First-principles data

* PbHfO3 (P21/m), (010) surface, 10.3 Å film: DFT (r2SCAN) electron affinity 2.13 eV
* CoCl3, sheet: HSE06+SOC ionization potential 8.21 eV
* Zr$_2$GaSb$_3$ (P$\bar{4}$m2, No. 115), lead on the gallium site (PbGa), 1 in 4: GAM density of states within about 0.4 eV of the Fermi level 0.402 states/eV per atom
* InAl$_2$P$_3$ (Cc, No. 9): DFT (PBEsol) mean electron mass 0.33 electron masses
* Ba$_3$Tb$_2$O$_5$Cl$_2$ (I4/mmm, No. 139), lutetium on the terbium site (LuTb), 1 in 4: DFT (PBEsol) lattice constant a 4.380 Å, lattice constant c 24.66 Å, mean distance from the doped site to its 5 nearest neighbours 2.158 Å, change in volume per atom -1.109 %
* CaTlSCl (R3m): r2SCAN+rVV10 (remark: without LO-TO splitting) top optical phonon 265 cm⁻¹
* (11$\bar{2}$0) Nb$_4$GaC$_2$P surface (P$\bar{6}$m2, No. 187), 4.8 Å film: DFT (PBEsol) surface energy 2.67 J/m²
* CsCuCdSe$_2$ (Cmme, No. 67), sulfur on the selenium site (SSe), 1 in 12: HISS calculated widest gap near the Fermi level 3.178 eV, calculated gap between filled and empty levels 3.178 eV
* V$_5$RuSi$_2$ (P$\bar{4}$m2, No. 115), aluminum on the silicon site (Al$_{Si}$), 1 in 8: DFT (PBEsol) substitution energy 1.26 eV
* (311) Pt surface, 5.9 Å film: DFT (PBEsol) density of states within about 0.2 eV of the Fermi level 1.190 states/eV per atom
* AsP (C2/m), sheet, 3 layers: vdW-DF ionization potential 4.77 eV
* CuAu-ordered GaP$_{0.5}$As$_{0.5}$ (P$\bar{4}$m2, No. 115), silicon on the gallium site (SiGa), under +1% of biaxial strain in the (001) plane, 25% Si: DFT (PBEsol) lattice constant a 3.962 Å, lattice constant c 5.323 Å, mean distance from the doped site to its 4 nearest neighbours 2.319 Å, change in volume per atom -3.139 %
* BaPdSiGe2 (#107), (100) facet, 9.0-Å-thick slab: DFT (r2SCAN) work function 3.62 eV
* Rh5CoAl4, (110) film, about 8 Å thick, with Cu for the outermost Al: DFT (PBEsol) mean distance to the nearest neighbour 2.486 Å, height between the outermost atoms 6.377 Å, distance from a replaced site to the nearest atom of the rest of the film 2.563 Å
* cinnabar-type HgSe, niobium on the mercury site (NbHg), 1 in 12: DD-r2SCANH (remark: doubtful: the moment doesn't fit the electron count, so bands are partly filled on this k-mesh) net spin moment of the cell 1.5 μB, largest spin moment on one atom 1.022 μB
* Ca$_5$Mg$_4$Al (P4/mmm, No. 123): DFT (r2SCAN) lattice constant a 3.901 Å, lattice constant c 19.74 Å, density 1.795 g/cm³, mean distance to the nearest neighbour 3.375 Å, shortest distance between two atoms 3.268 Å